Simulation summary

formula & symmetry & case & method & remark & result & lab value \\
\hline
ZnGeP2 & P-42c, no. 112 & Zn-site vacancy & the study of a defect (r2SCAN, against HSE06's band edges) & - & defect formation energy for a midgap Fermi level, minimized over the allowed atomic chemical potentials 2.17 eV & - \\
NaSrAs & P-62m, no. 189 & (11-21)-oriented surface & DFT (r2SCAN) & may be polar & surface energy σ 0.68 J/m^2 & - \\
ordered In0.75Al0.25As & P-43m, no. 215 & - & r2SCAN+rVV10 & - & crystallographic density Dx 5.23 g/cc; energy relative to competing phases 8 meV atom⁻¹; E_coh per atom 3.41 eV/atom & - \\
LaAlN2 & I-42d, no. 122 & (211)-oriented surface & DFT (r2SCAN) & - & surface energy σ 1.29 J/m^2 & - \\
Tl2YSb4O12Cl & Cm, no. 8 & - & r2SCAN+rVV10 & - & E_f -1.73 eV/atom & - \\
Y6Al4Zr6N9 & P-3m1, no. 164 & - & DFT (r2SCAN) & - & volume 15.2 Å3/atom & - \\
beta-Mg2V2O7 & - & - & DD-RSH-CAM & - & theoretical E_gap 6.12 eV & - \\
SrRu3O6 & C2/m & - & DFT (r2SCAN) & the magnetic order is undecided & largest site-resolved magnetic moment 0.92 μB; magnetic polarization J 0.34 T; unsigned degree of spin polarisation at EF 100 %; ferromagnetic stabilization energy relative to the lowest competing magnetic order 0.0 meV per magnetic atom & - \\
ThFe2Ga2C & P4/mmm & - & DFT (r2SCAN) & - & E_f -0.26 eV/atom & - \\
Hf3Hg4C2 & P-3m1, no. 164 & (0001)-oriented surface & DFT (r2SCAN) & - & surface energy σ 0.41 J/m^2 & - \\
Na2ZnSe2 & Ibam, no. 72 & (101)-oriented surface & DFT (r2SCAN) & - & surface energy σ 0.37 J/m^2 & - \\
HfC & P63/mmc & - & DFT (r2SCAN) & - & shear modulus G 82 GPa; Young's modulus (Y) 216 GPa & HfC (Fm-3m): shear modulus 186 GPa (average shear modulus); HfC (rock salt, Fm-3m): Young's modulus 424 GPa \\
epsilon-Fe2N-type V2C & - & - & DFT (r2SCAN) & - & E_f -0.56 eV/atom & V2C (phase not stated): formation enthalpy -147.28 kJ/mol (298 K) \\
CaHf8O17 & R3, no. 146 & - & hybrid DFT (HSE06) & - & theoretical E_gap 6.15 eV & - \\
Na2Pd3P & P4_332, no. 212 & - & DFT (r2SCAN) & - & crystallographic density Dx 6.71 g/cc; energy relative to competing phases -96 meV atom⁻¹; E_coh per atom 3.52 eV/atom; electronic density of states at the Fermi level N(EF) 0.25 per eV per atom & - \\
Ca2UN3 & C2/m & - & DFT (r2SCAN) & - & theoretical smallest valence-to-conduction band separation at the same k-point 0.93 eV & - \\
CaTaO2N & P2_12_12_1, no. 19 & - & HSE06+D3 & - & theoretical E_gap 2.80 eV & CaTaO2N (perovskite, Pnma): optical gap 2.4 eV (powder, from absorption onset wavelength, diffuse reflectance) \\
Hf2AsN2 & C2/m, no. 12 & - & HSEsol & - & theoretical E_gap 0.20 eV & - \\
ScPtAu8 & P4/m, no. 83 & - & DFT (r2SCAN) & - & E_f -0.27 eV/atom & - \\
ScMg2Si2 & P4/mbm, no. 127 & (001)-oriented surface & DFT (r2SCAN) & - & surface energy σ 0.93 J/m^2 & - \\
B25C6N25 & P-6m2, no. 187 & - & hybrid DFT (HSE06) & - & theoretical E_gap 0.00 eV & - \\
Hf2Pb2B & R-3m, no. 166 & - & DFT (r2SCAN) & - & crystallographic density Dx 12.14 g/cc; E_coh per atom 5.25 eV/atom; electronic density of states at the Fermi level N(EF) 0.342 per eV per atom & - \\
LiGdHg2Cd12S16 & Cm, no. 8 & - & hybrid DFT (HSE06) & - & theoretical E_gap 2.14 eV & - \\
TiTe2 & R-3m, no. 166 & - & r2SCAN+rVV10 & - & E_f -0.82 eV/atom & TiTe2 (P-3m1): formation enthalpy -50.9 kcal/mol, or -0.736 eV/atom \\